Relaxed structures from a DFT study of N on C's site next to Ti on Si's site in SiC (P63mc)

They can include metastable forms and reference structures, such as a clean host or a free molecule. Learned potentials proposed many of the starting structures, and made any amorphous part.

A periodic cell (C199NSi199Ti, charge +1), relaxed in HSE06:
400
Lattice="15.3642 0 0 -7.6821 13.3058 0 0 0 20.1129" pbc="T T T"
Si 0 0.001 -0.001
Si 3.073 0 -0.002
Si 6.146 0 -0.002
Si 9.218 0 -0.001
Si 12.291 0.001 0.001
Si -1.536 2.662 0
Si 1.537 2.661 -0.001
Si 4.61 2.661 -0.002
Si 7.682 2.661 -0.002
Si 10.756 2.661 0.001
Si -3.072 5.322 -0.001
Si 0 5.323 -0.001
Si 3.074 5.323 -0.002
Si 6.146 5.323 -0.002
Si 9.219 5.323 -0.001
Si -4.609 7.984 -0.002
Si -1.536 7.984 -0.002
Si 1.537 7.984 -0.002
Si 4.61 7.984 -0.002
Si 7.683 7.984 -0.001
Si -6.145 10.645 -0.002
Si 0 10.645 -0.002
Si 3.073 10.645 -0.002
Si 6.146 10.645 -0.001
C 0.001 0.002 1.888
C 3.074 0.001 1.885
C 6.146 0 1.885
C 9.219 0 1.885
C 12.293 0.003 1.89
C -1.534 2.663 1.89
C 1.537 2.662 1.888
C 4.61 2.662 1.885
C 7.683 2.662 1.885
C 10.758 2.661 1.89
C -3.071 5.322 1.888
C 0.001 5.323 1.888
C 3.074 5.323 1.885
C 6.147 5.323 1.885
C 9.22 5.323 1.886
C -4.608 7.984 1.885
C -1.535 7.984 1.885
C 1.537 7.984 1.885
C 4.611 7.985 1.885
C 7.683 7.984 1.885
C -6.145 10.645 1.885
C -3.072 10.645 1.885
C 0 10.645 1.885
C 3.074 10.646 1.885
C 6.147 10.646 1.886
Si 0.001 1.776 2.515
Si 3.075 1.775 2.511
Si 6.147 1.774 2.511
Si 9.219 1.774 2.512
Si 12.296 1.777 2.519
Si -1.535 4.435 2.515
Si 1.539 4.437 2.511
Si 4.612 4.436 2.511
Si 7.684 4.436 2.512
Si 10.755 4.436 2.513
Si -3.072 7.098 2.511
Si 0.001 7.098 2.511
Si 3.075 7.098 2.511
Si 6.147 7.097 2.512
Si 9.219 7.097 2.513
Si -4.608 9.758 2.512
Si -1.536 9.759 2.512
Si 1.537 9.759 2.511
Si 4.61 9.759 2.512
Si 7.683 9.758 2.513
Si -6.144 12.419 2.511
Si -3.072 12.419 2.512
Si 0 12.419 2.512
Si 3.073 12.42 2.512
Si 6.147 12.419 2.513
C 0.003 1.777 4.417
C 3.076 1.775 4.407
C 6.148 1.774 4.404
C 9.22 1.774 4.405
C 12.3 1.779 4.422
C -1.532 4.436 4.416
C 1.54 4.438 4.407
C 4.613 4.436 4.405
C 7.684 4.436 4.406
C 10.757 4.436 4.407
C -3.071 7.099 4.405
C 0.002 7.099 4.407
C 3.075 7.099 4.405
C 6.148 7.098 4.405
C 9.22 7.097 4.406
C -4.608 9.759 4.405
C -1.536 9.758 4.406
C 1.537 9.76 4.404
C 4.611 9.76 4.406
C 7.683 9.759 4.406
C -6.143 12.419 4.405
C -3.072 12.419 4.406
C 0.001 12.419 4.406
C 3.073 12.421 4.405
C 6.147 12.42 4.407
Si 3.075 -0.001 5.024
Si 6.147 0 5.025
Si 9.218 0 5.025
Si -1.527 2.667 5.041
Si 1.544 2.664 5.018
Si 4.615 2.662 5.022
Si 7.684 2.662 5.024
Si 10.753 2.662 5.024
Si -3.074 5.327 5.021
Si 0.006 5.328 5.018
Si 3.08 5.327 5.021
Si 6.149 5.324 5.024
Si 9.219 5.324 5.026
Si -4.609 7.985 5.024
Si -1.536 7.986 5.024
Si 1.54 7.988 5.022
Si 4.613 7.986 5.024
Si 7.684 7.985 5.025
Si -6.144 10.644 5.024
Si -3.072 10.645 5.025
Si 0.001 10.646 5.025
Si 3.074 10.646 5.024
Si 6.147 10.645 5.026
Si -7.679 13.302 5.021
Si 4.609 13.304 5.024
C 3.073 0.002 6.913
C 6.146 0 6.913
C 9.217 0 6.913
C 12.288 -0.001 6.91
C 1.55 2.666 6.919
C 4.616 2.662 6.91
C 7.684 2.66 6.912
C 10.752 2.659 6.91
C -3.072 5.328 6.909
C 0.011 5.332 6.919
C 3.081 5.327 6.911
C 6.15 5.324 6.912
C 9.221 5.323 6.914
C -4.608 7.985 6.912
C -1.535 7.983 6.913
C 1.54 7.99 6.91
C 4.612 7.987 6.912
C 7.684 7.985 6.913
C -6.144 10.645 6.912
C -3.072 10.645 6.913
C 0 10.645 6.913
C 3.073 10.647 6.912
C 6.147 10.647 6.914
C -7.677 13.304 6.909
C -1.516 2.673 6.979
Si 1.538 0.883 7.534
Si 4.612 0.887 7.54
Si 7.681 0.887 7.541
Si 10.75 0.885 7.542
Si 13.827 0.857 7.535
Si 9.214 3.549 7.543
Si 0.047 3.576 7.506
Si 3.095 3.556 7.534
Si 6.151 3.55 7.54
Si 12.265 3.563 7.535
Si -1.539 6.213 7.534
Si 1.554 6.225 7.533
Si 4.619 6.215 7.539
Si 7.685 6.212 7.542
Si 10.752 6.215 7.541
Si -3.074 8.872 7.54
Si 0.002 8.873 7.54
Si 3.077 8.875 7.54
Si 6.149 8.872 7.542
Si 9.22 8.871 7.541
Si -4.609 11.531 7.54
Si -1.537 11.532 7.541
Si 1.535 11.531 7.541
Si 4.608 11.528 7.543
Si 7.686 11.526 7.541
C 13.817 0.786 9.412
C 1.519 0.911 9.429
C 4.606 0.89 9.433
C 7.676 0.886 9.434
C 10.746 0.882 9.435
C 9.199 3.548 9.435
N 0.161 3.641 9.37
C 3.092 3.56 9.427
C 6.145 3.551 9.432
C 12.198 3.59 9.412
C -1.525 6.182 9.429
C 1.556 6.22 9.427
C 4.618 6.214 9.432
C 7.684 6.212 9.434
C 10.749 6.222 9.434
C -3.071 8.866 9.433
C 0 8.867 9.433
C 3.075 8.869 9.432
C 6.148 8.871 9.434
C 9.219 8.871 9.433
C -4.612 11.536 9.433
C -1.539 11.531 9.433
C 1.532 11.527 9.434
C 4.599 11.516 9.435
C 7.69 11.521 9.434
Ti -1.506 2.679 9.971
Si 1.594 2.67 10.049
Si 0.037 5.368 10.049
Si 3.073 0.003 10.056
Si 4.623 2.66 10.058
Si 7.672 2.658 10.059
Si 10.72 2.652 10.064
Si 3.092 5.334 10.059
Si 6.151 5.325 10.057
Si 9.215 5.323 10.058
Si 12.273 5.339 10.066
Si -4.612 7.99 10.059
Si -1.534 7.982 10.056
Si 1.542 7.996 10.058
Si 4.614 7.987 10.057
Si 7.683 7.984 10.057
Si -6.142 10.639 10.059
Si -3.073 10.645 10.056
Si -0.004 10.644 10.056
Si 3.065 10.638 10.059
Si 6.144 10.641 10.058
Si -1.539 13.303 10.056
Si 1.526 13.3 10.058
Si 4.583 13.28 10.064
Si 7.687 13.282 10.066
C 3.068 0.002 11.939
C 6.142 -0.001 11.941
C 1.524 2.671 11.919
C 4.607 2.662 11.94
C 7.676 2.66 11.943
C 10.745 2.658 11.945
C 0.002 5.307 11.919
C 3.075 5.324 11.94
C 6.146 5.323 11.941
C 9.217 5.322 11.942
C 12.287 5.325 11.944
C -4.611 7.985 11.943
C -1.538 7.978 11.939
C 1.536 7.981 11.94
C 4.61 7.984 11.941
C 7.682 7.984 11.942
C -6.146 10.643 11.943
C -3.075 10.643 11.941
C -0.003 10.642 11.941
C 3.069 10.641 11.943
C 6.144 10.644 11.942
C 1.531 13.303 11.943
C 4.602 13.299 11.945
C 7.682 13.301 11.944
C 13.821 2.657 11.977
Si -0.001 1.765 12.573
Si 3.073 1.774 12.566
Si 6.143 1.772 12.574
Si 9.209 1.77 12.577
Si 12.276 1.765 12.574
Si -1.545 4.439 12.573
Si 1.543 4.439 12.572
Si 4.613 4.436 12.573
Si 7.68 4.434 12.573
Si 10.748 4.434 12.575
Si -3.078 7.099 12.576
Si 0 7.097 12.566
Si 3.075 7.099 12.573
Si 6.146 7.097 12.573
Si 9.217 7.096 12.573
Si -4.611 9.757 12.575
Si -1.539 9.757 12.571
Si 1.533 9.757 12.574
Si 4.607 9.757 12.573
Si 7.681 9.756 12.573
Si -6.146 12.413 12.576
Si -3.075 12.418 12.571
Si -0.005 12.416 12.573
Si 3.065 12.413 12.577
Si 6.141 12.414 12.575
C 0.003 1.772 14.462
C 3.068 1.776 14.456
C 6.143 1.773 14.463
C 9.214 1.772 14.465
C 12.285 1.771 14.465
C -1.537 4.439 14.462
C 1.535 4.435 14.458
C 4.609 4.435 14.462
C 7.681 4.435 14.463
C 10.754 4.434 14.464
C -3.075 7.096 14.463
C -0.001 7.091 14.456
C 3.072 7.096 14.462
C 6.145 7.096 14.463
C 9.217 7.096 14.463
C -4.611 9.757 14.464
C -1.538 9.755 14.461
C 1.534 9.756 14.463
C 4.608 9.757 14.463
C 7.681 9.757 14.463
C -6.147 12.417 14.463
C -3.076 12.419 14.461
C -0.003 12.417 14.463
C 3.069 12.416 14.465
C 6.144 12.419 14.464
Si 3.071 0 15.084
Si 6.143 -0.001 15.086
Si 1.536 2.661 15.086
Si 4.608 2.662 15.084
Si 7.679 2.661 15.087
Si 10.75 2.66 15.088
Si 13.825 2.66 15.08
Si -0.001 5.322 15.086
Si 3.074 5.323 15.085
Si 6.146 5.323 15.086
Si 9.217 5.322 15.086
Si 12.288 5.323 15.087
Si -1.538 7.982 15.084
Si 1.536 7.982 15.084
Si 4.609 7.984 15.086
Si 7.681 7.983 15.086
Si 10.753 7.983 15.087
Si -3.075 10.644 15.085
Si -0.002 10.643 15.086
Si 3.071 10.643 15.087
Si 6.144 10.644 15.086
Si 9.217 10.643 15.087
Si 1.533 13.304 15.088
Si 4.606 13.303 15.088
Si 7.681 13.303 15.087
C -0.001 0 16.971
C 3.072 0.001 16.969
C 6.144 0 16.97
C 9.217 -0.001 16.972
C 12.29 -0.001 16.972
C -1.537 2.661 16.967
C 1.536 2.662 16.97
C 4.607 2.661 16.969
C 7.681 2.661 16.971
C 10.754 2.661 16.972
C -3.073 5.322 16.971
C 0 5.322 16.97
C 3.072 5.322 16.969
C 6.145 5.322 16.97
C 9.218 5.322 16.971
C -4.61 7.983 16.971
C -1.536 7.982 16.969
C 1.535 7.982 16.969
C 4.609 7.983 16.97
C 7.682 7.983 16.971
C -6.147 10.645 16.971
C -3.073 10.645 16.97
C -0.001 10.644 16.97
C 3.072 10.644 16.971
C 6.145 10.645 16.971
Si 1.536 0.887 17.599
Si 4.609 0.887 17.599
Si 7.681 0.887 17.6
Si 10.754 0.887 17.601
Si 13.827 0.887 17.599
Si -0.001 3.548 17.599
Si 3.072 3.548 17.599
Si 6.145 3.548 17.599
Si 9.218 3.548 17.601
Si 12.291 3.547 17.599
Si -1.537 6.209 17.599
Si 1.536 6.209 17.599
Si 4.609 6.21 17.599
Si 7.682 6.209 17.6
Si 10.754 6.209 17.6
Si -3.073 8.87 17.599
Si 0 8.87 17.599
Si 3.072 8.87 17.599
Si 6.145 8.87 17.6
Si 9.218 8.87 17.6
Si -4.61 11.532 17.599
Si -1.537 11.532 17.599
Si 1.535 11.531 17.6
Si 4.608 11.531 17.601
Si 7.681 11.532 17.6
C 1.536 0.888 19.491
C 4.609 0.888 19.49
C 7.682 0.887 19.491
C 10.755 0.887 19.493
C 13.828 0.888 19.492
C 0 3.548 19.491
C 3.073 3.548 19.491
C 6.145 3.548 19.491
C 9.219 3.548 19.493
C 12.292 3.548 19.492
C -1.536 6.209 19.491
C 1.536 6.209 19.491
C 4.609 6.21 19.491
C 7.683 6.21 19.491
C 10.756 6.209 19.492
C -3.072 8.871 19.49
C 0 8.871 19.49
C 3.073 8.871 19.491
C 6.146 8.871 19.491
C 9.219 8.871 19.491
C -4.609 11.532 19.49
C -1.536 11.532 19.491
C 1.536 11.532 19.491
C 4.609 11.533 19.493
C 7.682 11.533 19.492
Si -3.072 10.645 20.111

A periodic cell (C199NSi199Ti, net moment 1 μB), relaxed in HSE06:
400
Lattice="15.3642 0 0 -7.6821 13.3058 0 0 0 20.1129" pbc="T T T"
Si 3.073 0.003 -0.002
Si 6.145 0 -0.001
Si 1.534 2.661 0.001
Si -0.003 5.322 -0.001
Si 3.07 5.32 -0.002
Si -1.539 7.983 0.001
Si 1.533 7.983 -0.002
Si -3.071 10.645 -0.002
Si 9.211 10.641 0.034
C 3.078 0.005 1.876
C 6.145 0 1.885
C 9.217 0 1.884
C 12.289 -0.001 1.885
C 15.353 0.009 1.873
C 1.534 2.66 1.887
C 4.609 2.661 1.883
C 7.681 2.661 1.884
C 10.753 2.661 1.884
C 13.823 2.663 1.881
C -0.003 5.321 1.885
C 3.07 5.32 1.884
C 6.142 5.316 1.881
C 9.216 5.322 1.885
C 12.29 5.318 1.881
C -1.539 7.983 1.887
C 1.532 7.983 1.884
C 4.602 7.98 1.883
C 7.671 7.971 1.885
C 10.756 7.97 1.873
C -3.067 10.648 1.876
C -0.001 10.646 1.883
C 3.065 10.645 1.881
C 6.128 10.642 1.885
C 9.198 10.633 1.975
Si -0.007 1.781 2.517
Si 3.075 1.778 2.519
Si 6.145 1.774 2.515
Si 9.217 1.774 2.514
Si 12.29 1.775 2.513
Si -1.539 4.434 2.514
Si 1.533 4.434 2.515
Si 4.606 4.432 2.513
Si 7.68 4.433 2.513
Si 10.755 4.435 2.513
Si -3.071 7.088 2.517
Si -0.003 7.095 2.515
Si 3.064 7.092 2.513
Si 6.13 7.082 2.508
Si 9.221 7.096 2.508
Si -4.57 9.731 2.522
Si 7.625 9.725 2.496
Si -1.533 9.758 2.519
Si 1.531 9.757 2.513
Si 4.588 9.753 2.508
Si -3.075 12.418 2.516
Si -0.001 12.419 2.515
Si 3.07 12.419 2.513
Si 6.146 12.423 2.507
Si -6.15 12.468 2.521
N 7.471 9.637 4.314
C -0.021 1.805 4.407
C 3.09 1.803 4.408
C 6.148 1.777 4.406
C 9.219 1.775 4.405
C 12.292 1.77 4.405
C -1.538 4.435 4.405
C 1.534 4.438 4.406
C 4.609 4.44 4.404
C 7.681 4.438 4.405
C 10.751 4.439 4.405
C -3.057 7.064 4.408
C 0.001 7.094 4.406
C 3.065 7.093 4.404
C 6.126 7.08 4.4
C 9.206 7.125 4.4
C -4.452 9.66 4.362
C 4.585 9.75 4.4
C -1.504 9.759 4.408
C 1.54 9.756 4.404
C -3.073 12.419 4.406
C 0.004 12.42 4.406
C 3.074 12.418 4.405
C 6.164 12.395 4.4
C -6.152 12.605 4.362
Ti -6.14 10.648 4.85
Si -0.003 0.039 5.035
Si 3.08 0.03 5.031
Si 6.147 0.001 5.028
Si 9.219 0.002 5.028
Si -1.544 2.672 5.031
Si 1.536 2.665 5.027
Si 4.616 2.672 5.031
Si 7.684 2.662 5.028
Si 10.753 2.661 5.028
Si -3.067 5.311 5.031
Si -0.002 5.322 5.028
Si 3.069 5.32 5.028
Si 6.14 5.313 5.029
Si 9.214 5.33 5.027
Si -4.577 7.963 5.035
Si -1.534 7.982 5.027
Si 1.532 7.983 5.028
Si 4.593 7.975 5.028
Si 7.641 7.958 5.015
Si -3.043 10.637 5.031
Si 0.012 10.646 5.031
Si 3.061 10.645 5.029
Si 6.103 10.623 5.015
Si 4.613 13.299 5.027
C -0.002 0.005 6.918
C 3.079 0.008 6.917
C 6.149 0.003 6.915
C 9.222 0.001 6.913
C -1.539 2.663 6.917
C 1.537 2.663 6.914
C 4.614 2.667 6.916
C 7.684 2.664 6.913
C 10.756 2.662 6.914
C -3.073 5.32 6.917
C 0 5.323 6.914
C 3.073 5.323 6.913
C 6.147 5.326 6.913
C 9.219 5.328 6.911
C -4.606 7.98 6.918
C -1.535 7.984 6.914
C 1.536 7.984 6.913
C 4.607 7.983 6.912
C 7.679 8.002 6.889
C -3.063 10.647 6.917
C 0.007 10.647 6.916
C 3.076 10.645 6.913
C 6.16 10.634 6.889
C 4.614 13.304 6.911
C -6.133 10.652 6.973
Si 1.54 0.887 7.543
Si 4.612 0.89 7.545
Si 7.684 0.889 7.543
Si 10.758 0.887 7.541
Si 13.831 0.889 7.546
Si 0 3.549 7.543
Si 3.074 3.548 7.543
Si 12.292 3.549 7.547
Si 6.148 3.551 7.545
Si 9.22 3.551 7.541
Si -1.537 6.21 7.543
Si 1.536 6.21 7.542
Si 4.608 6.209 7.543
Si 7.684 6.217 7.534
Si 10.758 6.212 7.546
Si -3.072 8.874 7.544
Si 0 8.872 7.543
Si 3.071 8.871 7.543
Si 6.144 8.87 7.54
Si 9.225 8.895 7.536
Si -4.612 11.531 7.543
Si -1.533 11.533 7.545
Si 1.54 11.534 7.545
Si 4.616 11.53 7.534
Si 7.706 11.526 7.535
C 1.539 0.888 9.437
C 4.614 0.891 9.437
C 7.685 0.889 9.435
C 10.757 0.888 9.433
C 13.828 0.89 9.437
C 0.001 3.549 9.436
C 3.074 3.55 9.435
C 12.292 3.549 9.438
C 6.148 3.552 9.436
C 9.22 3.551 9.433
C -1.536 6.211 9.436
C 1.537 6.21 9.434
C 4.61 6.211 9.434
C 7.683 6.216 9.427
C 10.757 6.209 9.437
C -3.072 8.873 9.437
C 0.001 8.872 9.435
C 3.074 8.871 9.434
C 6.148 8.872 9.43
C 9.22 8.864 9.437
C -4.596 11.54 9.445
C -1.531 11.534 9.437
C 1.54 11.533 9.436
C 4.615 11.53 9.427
C 7.677 11.537 9.437
Si -6.141 10.648 10.044
Si 0.001 0 10.056
Si 3.078 0.001 10.059
Si 6.148 0.002 10.057
Si 9.221 0.002 10.055
Si 12.294 0 10.053
Si -1.535 2.662 10.057
Si 1.538 2.661 10.056
Si 4.611 2.663 10.056
Si 7.684 2.663 10.055
Si 10.756 2.662 10.055
Si -3.072 5.323 10.057
Si 0 5.323 10.056
Si 3.073 5.323 10.055
Si 6.148 5.326 10.053
Si 9.22 5.326 10.053
Si -4.609 7.985 10.056
Si -1.537 7.986 10.056
Si 1.537 7.984 10.055
Si 4.611 7.985 10.054
Si 7.687 7.987 10.055
Si -3.07 10.649 10.059
Si 0.002 10.646 10.056
Si 3.076 10.645 10.053
Si 6.151 10.648 10.055
C 0.001 0.002 11.944
C 3.074 0.003 11.946
C 6.147 0.001 11.943
C 9.22 0.001 11.942
C 12.292 -0.001 11.94
C -1.535 2.662 11.943
C 1.537 2.662 11.943
C 4.61 2.663 11.943
C 7.683 2.663 11.942
C 10.755 2.662 11.941
C -3.072 5.324 11.943
C 0.001 5.323 11.942
C 3.073 5.324 11.942
C 6.147 5.325 11.94
C 9.218 5.324 11.94
C -4.608 7.984 11.944
C -1.535 7.985 11.943
C 1.537 7.984 11.942
C 4.61 7.985 11.941
C 7.682 7.985 11.942
C -6.144 10.646 11.938
C -3.07 10.645 11.946
C 0.002 10.645 11.943
C 3.075 10.645 11.94
C 6.146 10.645 11.942
Si 0.001 1.774 12.572
Si 3.073 1.775 12.573
Si 6.146 1.775 12.57
Si 9.219 1.775 12.57
Si 12.292 1.774 12.569
Si -1.536 4.436 12.571
Si 1.537 4.436 12.57
Si 4.61 4.437 12.569
Si 7.682 4.437 12.569
Si 10.755 4.437 12.569
Si -3.073 7.098 12.572
Si 0 7.097 12.57
Si 3.074 7.097 12.57
Si 6.147 7.098 12.57
Si 9.219 7.099 12.57
Si -4.609 9.76 12.57
Si -1.536 9.758 12.573
Si 1.538 9.759 12.569
Si 4.611 9.759 12.57
Si 7.685 9.76 12.569
Si -6.144 12.419 12.57
Si -3.072 12.42 12.572
Si 0.001 12.42 12.57
Si 3.074 12.419 12.569
Si 6.147 12.419 12.57
C 0 1.774 14.464
C 3.073 1.774 14.465
C 6.146 1.775 14.462
C 9.218 1.775 14.462
C 12.291 1.774 14.462
C -1.537 4.436 14.462
C 1.536 4.436 14.463
C 4.609 4.436 14.462
C 7.682 4.436 14.461
C 10.754 4.436 14.462
C -3.074 7.097 14.464
C 0 7.097 14.463
C 3.073 7.097 14.462
C 6.146 7.097 14.463
C 9.218 7.097 14.463
C -4.61 9.759 14.464
C -1.537 9.758 14.465
C 1.537 9.758 14.462
C 4.61 9.758 14.463
C 7.682 9.758 14.464
C -6.146 12.418 14.464
C -3.073 12.419 14.465
C 0 12.419 14.462
C 3.073 12.419 14.461
C 6.145 12.419 14.463
Si 0 -0.001 15.085
Si 3.072 -0.001 15.086
Si 6.146 0.001 15.083
Si 9.218 0 15.082
Si 12.291 0 15.082
Si -1.537 2.662 15.082
Si 1.536 2.662 15.084
Si 4.609 2.662 15.083
Si 7.682 2.662 15.082
Si 10.754 2.661 15.082
Si -3.073 5.323 15.082
Si 0 5.323 15.083
Si 3.072 5.323 15.083
Si 6.145 5.323 15.082
Si 9.218 5.323 15.082
Si -4.611 7.985 15.085
Si -1.537 7.984 15.084
Si 1.536 7.984 15.083
Si 4.609 7.984 15.083
Si 7.682 7.985 15.084
Si -6.146 10.645 15.085
Si -3.074 10.646 15.086
Si 0 10.645 15.083
Si 3.073 10.645 15.082
Si 6.146 10.645 15.084
C 6.145 0 16.969
C 9.218 0 16.969
C 12.29 0 16.968
C -1.538 2.661 16.968
C 1.535 2.661 16.97
C 4.608 2.661 16.969
C 7.681 2.661 16.969
C 10.754 2.661 16.968
C -3.074 5.322 16.969
C -0.001 5.322 16.97
C 3.071 5.322 16.969
C 6.145 5.322 16.969
C 9.217 5.322 16.968
C -1.538 7.983 16.97
C 1.535 7.983 16.969
C 4.608 7.983 16.97
C 7.682 7.984 16.973
C 10.752 7.984 16.973
C -3.076 10.646 16.975
C -0.001 10.645 16.969
C 3.072 10.645 16.969
C 6.146 10.645 16.973
C 9.216 10.644 16.974
C -4.611 13.303 16.975
C 7.681 13.304 16.973
Si 1.535 0.888 17.599
Si 4.609 0.887 17.597
Si 7.681 0.887 17.597
Si 10.753 0.887 17.597
Si 13.825 0.888 17.596
Si -0.001 3.548 17.598
Si 3.071 3.548 17.598
Si 6.145 3.547 17.597
Si 9.217 3.548 17.597
Si 12.29 3.548 17.596
Si -1.538 6.209 17.598
Si 1.535 6.209 17.598
Si 4.607 6.208 17.597
Si 7.681 6.208 17.597
Si 10.754 6.208 17.596
Si -3.074 8.87 17.599
Si -0.002 8.871 17.598
Si 3.07 8.87 17.597
Si 6.143 8.87 17.597
Si 9.217 8.873 17.605
Si -4.615 11.529 17.608
Si -1.537 11.533 17.597
Si 1.534 11.532 17.597
Si 4.607 11.532 17.597
Si 7.683 11.53 17.605
C 1.534 0.887 19.49
C 4.609 0.886 19.487
C 7.681 0.887 19.49
C 10.753 0.887 19.49
C 13.823 0.888 19.486
C -0.002 3.548 19.49
C 3.071 3.547 19.49
C 6.144 3.546 19.488
C 9.217 3.547 19.49
C 12.289 3.548 19.488
C -1.538 6.209 19.49
C 1.534 6.209 19.49
C 4.607 6.208 19.489
C 7.68 6.207 19.49
C 10.753 6.206 19.486
C -3.074 8.87 19.49
C -0.003 8.871 19.49
C 3.069 8.87 19.489
C 6.142 8.869 19.491
C 9.215 8.872 19.505
C -4.619 11.527 19.509
C -1.538 11.533 19.488
C 1.534 11.532 19.488
C 4.605 11.532 19.49
C 7.681 11.529 19.505
Si 9.216 0 20.111
Si 12.289 0.001 20.11
Si 15.359 0.005 20.108
Si 4.608 2.66 20.11
Si 7.681 2.66 20.111
Si 10.754 2.661 20.111
Si 13.825 2.662 20.11
Si 6.142 5.319 20.108
Si 9.218 5.32 20.11
Si 12.29 5.32 20.11
Si 4.603 7.981 20.108
Si 7.677 7.978 20.106
Si 10.756 7.977 20.108
Si -0.002 10.645 20.11
Si 3.067 10.645 20.108
Si 6.138 10.644 20.106
